At the PBE+D3(BJ) level, ordered Sn₀.₇₅Ge₀.₂₅S₀.₅Se₁.₅ (P3̄m1) (-1.6% biaxial strain parallel to (0001)) shows an a of 3.682 Å, a c lattice constant of 24.09 Å, a crystallographic density D_x of 5.674 g/cm^3, an average nearest-neighbor distance of 2.640 Å, a min. Se–1NN distance of 2.595 Å and a longest Se–neighbour distance in the first coordination sphere of 2.690 Å.
At the GGA-PBEsol level, CHfMoN (P6̄) (12 GPa) shows an average volume per atom of 11 Å³/atom.
According to GGA-PBE, Al₂LaLuO₆ (P3̄m1) has a directional harmonic mean hole mass ⟨1/m_h*⟩⁻¹ of 1.780 m₀.
At the MACE-MPA-0+D3(BJ) (machine-learned potential) level, ordered In₀.₅Ga₀.₅P₀.₅Sb₀.₅ (P3m1) (biaxially strained by +2.4% in the (0001) plane, cell otherwise fixed) shows an E(ε) − E(0) of 13.17 meV per atom and an average in-plane stress (tensile positive) of 3.036 GPa.